Calculated properties

Calculations on a (11-20) slab of copper chromium disulfide [R3m] (6.9 Å thin film) with SCAN (remark: doubtful: it includes the strain energy of another functional's geometry) yield a surface formation energy of 0.83 J m⁻².
Calculations on a (100) slab of Pb2Ru [P4_2/mnm] (10.1 Å thin film) with PBEsol yield a surface formation energy of 1.04 J m⁻².
Calculations on the (100) surface of WMoSi4 [C2/m] (3.9 Å film) with optB88-vdW (remark: doubtful: it includes the strain energy of another functional's geometry) yield a surface formation energy of 2.33 J m⁻².
With PBEsol, we obtain for a (001) slab of MnP-type platinum monogermanide [Pnma] (12.1 Å thin film) a surface formation energy of 1.38 J m⁻².
With PBE, we obtain for a (001) slab of B1 lead(II) selenide (9.1 Å thin film) (remark: doubtful: it includes the strain energy of another functional's geometry) a surface formation energy of 0.27 J m⁻².
With MACE-MPA-0 (machine-learned potential), we obtain for the (11-20) surface of ilmenite-type ZnGeO3 [R-3] (5.0 Å film) a surface formation energy of 0.95 J m⁻².
With PBE, we obtain for a (001) slab of pyrite-type copper disulfide (11.5 Å thin film) (remark: doubtful: it includes the strain energy of another functional's geometry) a surface formation energy of 0.08 J m⁻².
Calculations on a (110) slab of antifluorite potassium monoxide (6.7 Å thin film) with r²SCAN+D3(BJ)-ATM yield a surface formation energy of 0.51 J m⁻².
With PET-OMat-S (machine-learned potential), we obtain for the (100) surface of HfTiN [Pmn21] (9.4 Å film) a surface formation energy of 2.25 J m⁻².
Calculations on a (110) slab of niobium phosphide [I4_1md] (3.5 Å thin film) with PBE (remark: doubtful: it includes the strain energy of another functional's geometry) yield a surface formation energy of 2.07 J m⁻².
Calculations on a (100) slab of Cd2HgSeTe2 [I-4m2] (6.9 Å thin film) with revPBE+D3 (remark: doubtful: it includes the strain energy of another functional's geometry) yield a surface formation energy of 0.33 J m⁻².
With rVV10, we obtain for a (110) slab of α-copper indium diselenide (8.2 Å thin film) (remark: doubtful: it includes the strain energy of another functional's geometry) a surface formation energy of 0.52 J m⁻².
With r²SCAN+D3(BJ), we obtain for a (100) slab of ordered Ga0.4Al0.6P0.4As0.6 [Imm2] (8.0 Å thin film) (remark: doubtful: it includes the strain energy of another functional's geometry) a surface formation energy of 1.00 J m⁻².
Calculations on a (010) slab of NiPtSi2 [Pmc2_1] (11.7 Å thin film) with SevenNet-0 (machine-learned potential) yield a surface formation energy of 1.61 J m⁻².
Calculations on a (11-20) slab of C4NbZr3 [R-3m] (4.9 Å thin film) with PBE yield a surface formation energy of 3.24 J m⁻².
Calculations on a (110) slab of AuCoCuPt [Pmm2] (4.4 Å thin film) with PBE yield a surface formation energy of 1.28 J m⁻².
Calculations on a (001) slab of OSeZr [P2_13] (5.8 Å thin film) with PBE (remark: doubtful: it includes the strain energy of another functional's geometry) yield a surface formation energy of 0.99 J m⁻².
Calculations on a (10-11) slab of rosiaite-type strontium metaantimonate (7.0 Å thin film) with MACE-MPA-0 (machine-learned potential) yield a surface formation energy of 0.89 J m⁻².
Calculations on the (111) surface of Zr3Al [Pm-3m] (5.0 Å film) with EAM (force field) yield a surface formation energy of 1.19 J m⁻².
Calculations on the (111) surface of Al [Fm-3m] (14.0 Å film) with r2SCAN yield a surface formation energy of 0.94 J m⁻². Experiment gives Al (Fm-3m) a mean surface energy of 1.14 J/m² (in ultra high vacuum or helium).
Calculations on a (001) slab of metallic lithium [Fm-3m] (12.9 Å thin film) with PET-OMat-S (machine-learned potential) yield a surface formation energy of 0.44 J m⁻².
Calculations on a (100) slab of N6Ti5Zr [C2/m] (19.5 Å thin film) with PBE yield a surface formation energy of 1.51 J m⁻².
Calculations on a (11-20) slab of HSnV [P-6m2] (6.5 Å thin film) with PBEsol yield a surface formation energy of 1.39 J m⁻².
With PET-OMat-S (machine-learned potential), we obtain for a (11-20) slab of w-boron nitride (7.7 Å thin film) a surface formation energy of 2.26 J m⁻².
With PBEsol, we obtain for the (111) surface of purple plague (AuAl2) [Fm-3m] (13.9 Å film) a surface formation energy of 1.20 J m⁻².
With r²SCAN+D4, we obtain for a (110) slab of rutile magnesium fluoride [P4_2/mnm] (13.1 Å thin film) a surface formation energy of 0.85 J m⁻².
With r2SCAN, we obtain for a (110) slab of C5W6 [C2/m] (13.1 Å thin film) a surface formation energy of 2.20 J m⁻².
Calculations on a (100) slab of Hg3In [Pmmn] (5.7 Å thin film) with PBEsol (remark: doubtful: it includes the strain energy of another functional's geometry) yield a surface formation energy of 0.35 J m⁻².
Calculations on a (10-10) slab of wurtzite gallium(III) nitride (11.0 Å thin film) with SevenNet-l3i5 (machine-learned potential) yield a surface formation energy of 1.53 J m⁻².
Calculations on the (001) surface of CuAu2 [C2/c] (6.8 Å film) with PET-MAD-S 1.6 (machine-learned potential) yield a surface formation energy of 1.01 J m⁻².
Calculations on a (001) slab of ordered Zr0.5Ti0.5O2 [C2/m] (12.9 Å thin film) with AM05 (remark: doubtful: it includes the strain energy of another functional's geometry) yield a surface formation energy of 1.17 J m⁻².
Calculations on a (001) slab of β-cobalt (8.7 Å thin film) with PBEsol yield a surface formation energy of 2.96 J m⁻². Experimentally, Co (Fm-3m) has a mean surface energy of 2.282 J/m² (high temperature, near melting point).